[LC-ωPBE-D3(BJ)/SMD//B3LYP-D4] H2O2-mediated oxidation of the SiGe model compound Ge(SiH3)2F–H at the Ge–H bond in water, microsolvated by 3 additional waters, etchant at 1 mol L⁻¹, alternative to the lowest-energy path found, oxidation in a single step (remark: this method missed its lab check; ωB97M-V's barriers for Ge and SiGe are far above those from measured etch rates): maximum Gibbs energy rise from the reactants or any minimum to a later transition state at 25 °C = 188.7 kJ/mol
[rev-vdW-DF2] elementary step CH3C(O)O* + * → CH2C(O)O* + H* on Mo(111) (remark: this method missed its lab check): activation barrier relative to the adsorbed reactant = 0.85 eV
[HSE06-D3//r2SCAN+rVV10] Sn(NMe2)4 adsorbed on bare amorphous InGaZnO4, molecularly adsorbed at 0.86 per nm² (remark: not checked against measurements; one small patch, and a learned potential made the glass): adsorption energy E_ads (negative = exothermic) = -3.70 eV
[HSE06 (relaxed in HSE06)] V_O in a-In-Ga-Zn-O (In:Ga:Zn = 1:3:6), number of atoms: 154, sample index: 8, Fermi level: CBM, reference: ½O2 (remark: a learned potential made the glass; not checked against measurements): formation plus migration energy for long-range diffusion, from the lowest-energy site, charge state +2 = 3.69 eV
[HSE06] m-hafnium dioxide, Cr incorporated on the Hf sublattice, charge -2, spin 2, about C1 symmetry, nucleus: O with 2 Hf at 1.99 to 2.07 Å and 1 Cr at 2.00 Å, 2.0 Å from the atom with the most spin: ¹⁷O hyperfine coupling (A_xx + A_yy + A_zz)/3 = 2.94 MHz, anisotropic ¹⁷O hyperfine coupling constant b (A∥ = a + 2b) = 0.28 MHz, spin density integrated over the atom's Voronoi cell = 0.030 electrons, integrated s spin density inside the atomic PAW sphere = -0.002 electrons, local p-channel spin population (PAW-sphere projection) = -0.006 electrons
[r²SCAN] ZnO [P63mc], Be on Zn's site at the I1 stacking fault on (0001), charge 0: QTAIM charge of Be in the site adjacent to the fault plane = 1.77 e, nearest-neighbor distance of Be on the site nearest the fault plane = 1.7 Å, Bader charge of Be far from the fault = 1.77 e, Be nearest-neighbour distance far from the fault plane = 1.694 Å, V_rel (far from the fault) = -12.3 Å³
[PBEsol ΔSCF on r2SCAN+rVV10 geometries] low-cristobalite SiO2 (101) facet terminated by single silanols at 4.9/nm², O atom (bonded to C and Al; accepting an H bond from O; one of 2 alike) of intact adsorbed Al(OMe)3, coverage 0.61 × 10¹⁴ cm⁻² (remark: not checked against measurements): core-level O 1s binding-energy shift (relative to O bonded to C and Al in gaseous Al(OMe)3) = -0.54 eV
[r2SCAN+rVV10] non-crystalline Al2O3 with 7.2 surface OH groups per square nanometer, MoO2Cl2 adsorbed on a full inhibitor layer of hexafluoroacetylacetone (enol) (bound by Hhfac + OH* → C5HO2F6* + H2O; 2.7 per nm²), 1.11 nm² supercell (remark: not checked against measurements; one patch of a glass that a learned potential made; the slab has a lower form): adsorption energy for molecular (undissociated) adsorption, negative if favourable = -0.49 eV
[r²SCAN] amorphous In-Ga-Zn oxide (In:Ga:Zn = 1:3:2), O atom (bonded to 1 In, 1 Ga and 1 Zn; 2.77 Å from the defect) at an O vacancy holding one H (charge -1; as H on metal; the missing O was bonded to 1 Ga and 3 Zn; nearest metals Ga at 1.6 Å, Zn at 1.6 Å, Ga at 2.0 Å, Ga at 3.2 Å and Ga at 3.3 Å) (remark: such values missed their lab check; a learned potential made the glass; it may ionize in a larger cell; metals trap two of the electrons, and in HSE06 such forms are almost never as stable as charge +1): electric quadrupole coupling constant C_Q of the O-17 nucleus = 4.01 MHz, η (EFG) = 0.28
[HSE06] monoclinic zirconium oxide, N–H complex (N(O)–H(i)), charge -1, spin 1/2, on the O site with 3 Zr at a mean 2.09 Å, about C1 symmetry, nucleus: Zr with 7 O at 2.03 to 2.28 Å, 3.35 Å from the atom with the most spin (remark: hardly checked against measurements for such a metal; this charge is never the stable one; the orbital term is left out, and may be large; the isotropic part lacks core polarization): axial hyperfine parameter b of ⁹¹Zr (defined by A∥ = a + 2b) = -1.74 MHz
[rev-vdW-DF2] the reaction NH2N* → NH2* + N* on Ni(111) (remark: this method missed its lab check): activation barrier relative to the adsorbed reactant = 0.85 eV
[optB88-vdW//rev-vdW-DF2] SiClCH3 on Si-terminated Mo5Si3(110) (remark: the same calculation in rev-vdW-DF2 missed its lab check): E_form using CH4, SiH4, HCl and H2 gases as references = -1.70 eV
[HSE06] 4H-SiC [P63mc], vacancy of Si, on the hexagonal site of Si, net spin 2 μB at charge 0 and 3 μB at charge -1, in a metastable form at charge 0 (remark: may be a broken-symmetry spin state; such barriers missed their lab check, and real ones can be far lower): classical thermal barrier for hole capture from the 1D configuration-coordinate model, starting charge state -1 = 1.11 eV, Marcus barrier height for hole trapping at the defect with charge -1 = 1.06 eV
[rev-vdW-DF2] Cl adatom on the mixed Al/Ir-terminated IrAl(110) surface, 2.0 Cl/nm², most stable site (remark: this method missed its lab check on pure metals): adsorption energy (Cl taken from gaseous HCl minus ½ H2, negative if exothermic) = -0.97 eV
[harmonic transition-state theory on r2SCAN+rVV10//rev-vdW-DF2] the reaction MoF5* + H* → MoF4* + HF* on Si-terminated hexagonal MoSi2(10-11) (remark: the same calculation in rev-vdW-DF2 missed its lab check on barriers; the surface itself rearranges): base-10 logarithm of the per-site forward rate constant in s⁻¹ at 200 °C and unit coverages = -8.6, base-10 logarithm of the per-site forward rate constant in s⁻¹ at 300 °C and unit coverages = -4.7, base-10 logarithm of the per-site forward rate constant in s⁻¹ at 400 °C and unit coverages = -1.9, log10 k_b (s⁻¹ per site, unit coverages) at 300 °C = 5.1
[PBEsol on r2SCAN geometries] C [Fd-3m], Tl on C's site at the coherent twin boundary on (111), charge -1 (remark: not checked against measurements): segregation energy at the site closest to the fault plane (negative = bound) = -0.607 eV